Y6Ge4SiTe [Cmcm]; r2SCAN, quasi-harmonic to first order; mean linear thermal expansion at 300 K by r2SCAN 12.3 10⁻⁶/K; mean linear thermal expansion from 300 to 1000 K by r2SCAN 12.8 10⁻⁶/K; mean Grüneisen parameter at 300 K by r2SCAN 1.63; thermal pressure coefficient at 300 K by r2SCAN 2.74 MPa/K
body-centered tetragonal In; r2SCAN; formation energy 0.0 eV/atom